Computed values

We ran r²SCAN on SrAu$_2$Sn$_3$ (C2/m) and found that its volume-normalized absorption cross section of a small nanosphere in water (400–700 nm) is 15 μm²/μm³ and its volume-normalized absorption cross section of a small nanosphere in water (700–1350 nm) is 4.8 μm²/μm³.
We ran r²SCAN on SrIrCuSi$_2$ (I$\bar{4}$m2) and found that its volume-normalized absorption cross section of a small nanosphere in water (400–700 nm) is 25 μm²/μm³ and its volume-normalized absorption cross section of a small nanosphere in water (700–1350 nm) is 6.6 μm²/μm³.
We ran r2SCAN+rVV10 on Au2SnBi (Pmmn) and found that its volume-normalized absorption cross section of a small nanosphere in water (400–700 nm) is 15 μm²/μm³ and its volume-normalized absorption cross section of a small nanosphere in water (700–1350 nm) is 2.8 μm²/μm³.
We ran r²SCAN on BaRhAsF (P4/nmm) and found that its volume-normalized absorption cross section of a small nanosphere in water (400–700 nm) is 14 μm²/μm³ and its volume-normalized absorption cross section of a small nanosphere in water (700–1350 nm) is 11 μm²/μm³.
We ran r²SCAN on MgPtZn$_3$ (Cmcm) and found that its volume-normalized absorption cross section of a small nanosphere in water (400–700 nm) is 18 μm²/μm³ and its volume-normalized absorption cross section of a small nanosphere in water (700–1350 nm) is 3.2 μm²/μm³.
We ran r²SCAN on Mg$_2$Ag$_5$Al$_3$ (C2/m) and found that its volume-normalized absorption cross section of a small nanosphere in water (400–700 nm) is 12 μm²/μm³ and its volume-normalized absorption cross section of a small nanosphere in water (700–1350 nm) is 3.7 μm²/μm³.
We ran r²SCAN on ScCoGa3 (Pm-3m) and found that its volume-normalized absorption cross section of a small nanosphere in water (400–700 nm) is 11 μm²/μm³ and its volume-normalized absorption cross section of a small nanosphere in water (700–1350 nm) is 4.4 μm²/μm³.
When BaAgAlSn$_2$ (I$\bar{4}$m2) is calculated with r²SCAN, the volume-normalized absorption cross section of a small nanosphere in water (400–700 nm) is 13 μm²/μm³ and the volume-normalized absorption cross section of a small nanosphere in water (700–1350 nm) is 5.6 μm²/μm³.
When GdOs2Al2B (P4/mmm) is calculated with r²SCAN, the volume-normalized absorption cross section of a small nanosphere in water (400–700 nm) is 16 μm²/μm³ and the volume-normalized absorption cross section of a small nanosphere in water (700–1350 nm) is 7.7 μm²/μm³.
When LaNi$_4$Pd (Cmmm) is calculated with r²SCAN, the volume-normalized absorption cross section of a small nanosphere in water (400–700 nm) is 15 μm²/μm³ and the volume-normalized absorption cross section of a small nanosphere in water (700–1350 nm) is 4.3 μm²/μm³.
We ran r²SCAN on ThZnGe$_2$ (I4/mmm) and found that its volume-normalized absorption cross section of a small nanosphere in water (400–700 nm) is 8.7 μm²/μm³ and its volume-normalized absorption cross section of a small nanosphere in water (700–1350 nm) is 4.5 μm²/μm³.
We ran r²SCAN on Zr$_4$GaC$_2$Bi (P$\bar{6}$m2) and found that its volume-normalized absorption cross section of a small nanosphere in water (400–700 nm) is 17 μm²/μm³ and its volume-normalized absorption cross section of a small nanosphere in water (700–1350 nm) is 5.5 μm²/μm³.